Simulation summary

r2SCAN meta-GGA gives an W atom inserted into amorphous Zr2Al2O7 (charge 0, mean over cells' lowest sites) (remark: this method missed its lab check; a learned potential made the glass; an electronic state is unsure) a distance from W to its nearest atom of 1.96 Å.

r2SCAN meta-GGA gives W on Si's site at the Si core of the basal 30° Shockley partial in SiC (space group P63mc) (4H polytype, Burgers vector 1/3⟨1-100⟩, line along ⟨11-20⟩, glide plane (0001), core structure: glide set, with its core atoms paired along the line, one defect per 12.3 Å of line) a distance from W to its nearest atom (in the bulk, charge +1) of 1.98 Å, a Löwdin charge of W (in the bulk, charge +1) of 1.18 e and a Hirshfeld moment of W (in the bulk, charge +1) of 0.67 μB.

DFT (PBEsol) predicts that W on Ag's site at the 1/2⟨110⟩ edge dislocation in Ag (space group Fm-3m) (Burgers vector 1/2⟨110⟩, line along ⟨112⟩, glide plane (111), one defect per 9.9 Å of line) has a distance from W to its nearest atom (in the bulk) of 2.83 Å and a Löwdin charge of W (in the bulk) of -0.36 e.

r2SCAN meta-GGA gives an extra W atom in OSG (SiCOH) in which one quarter of the bridges are CH2 (charge +3, mean over cells' lowest sites) (remark: this method missed its lab check; the glass is a bond-switching model) a distance from W to its nearest atom of 2.11 Å.